Computed values

DFT (PBEsol) run on Li4 O10 Si2 Ti1 Zr1 (space group P4mm, no. 99), (001) biaxial strain, ε = -2.4% finished: a = 6.432 angstrom, unit-cell parameter c = 4.500 angstrom, density = 3.416 g/cm^3, average nearest-neighbour interatomic distance = 1.765 angstrom, min. Ti–1NN distance = 1.703 angstrom, maximum first-shell bond length around titanium = 1.703 angstrom
r2SCAN meta-GGA run on C1 N1 Nb2 (space group C2/m, no. 12) finished: a = 10.44 angstrom, unit-cell parameter b = 3.139 angstrom, unit-cell parameter c = 5.469 angstrom, density = 7.982 g/cm^3, average nearest-neighbour interatomic distance = 2.203 angstrom, conventional-cell β = 100.3 degrees
DFT (PBEsol) run on Co3 Pd1 (space group Imm2, no. 44), -2% axial strain in the [100] direction finished: a = 2.517 angstrom, unit-cell parameter b = 8.225 angstrom, unit-cell parameter c = 4.427 angstrom, density = 10.26 g/cm^3, average nearest-neighbour interatomic distance = 2.482 angstrom, min. Pd–1NN distance = 2.511 angstrom
PBE+U run on Cu1 Na3 O8 V3 (space group P-1, no. 2) finished: a = 5.926 angstrom, unit-cell parameter b = 6.045 angstrom, unit-cell parameter c = 6.418 angstrom
DFT (PBE) run on WTiMoS6, sheet, -0.5% uniaxial strain in its plane, at right angles to a shortest lattice vector finished: a = 3.230 angstrom, unit-cell parameter b = 16.78 angstrom, average nearest-neighbour interatomic distance = 2.405 angstrom, thickness excluding van der Waals radii = 3.199 angstrom, min. S–1NN distance = 2.383 angstrom, maximum first-shell bond length around sulfur = 2.498 angstrom
r2SCAN meta-GGA run on Al1 N4 Sc3 (space group Pmmm, no. 47) finished: a = 3.107 angstrom, unit-cell parameter b = 4.451 angstrom, unit-cell parameter c = 6.212 angstrom, density = 4.211 g/cm^3, average nearest-neighbour interatomic distance = 2.166 angstrom, min. N–1NN distance = 2.123 angstrom
DFT-LDA run on Co2 Fe3 Pd2 (space group R3m, no. 160), -2.4% axial strain in the [0001] direction finished: a = 2.599 angstrom, unit-cell parameter c = 41.83 angstrom, density = 10.15 g/cm^3, average nearest-neighbour interatomic distance = 2.433 angstrom, min. Fe–1NN distance = 2.346 angstrom, maximum first-shell bond length around iron = 2.599 angstrom
DFT (PBEsol) run on Sc2In2GaN5 (space group R3m), +0.5% biaxial strain in the (0001) plane finished: a = 3.205 angstrom, unit-cell parameter c = 38.63 angstrom, density = 6.660 g/cm^3, average nearest-neighbour interatomic distance = 2.237 angstrom, min. N–1NN distance = 2.180 angstrom, maximum first-shell bond length around nitrogen = 2.323 angstrom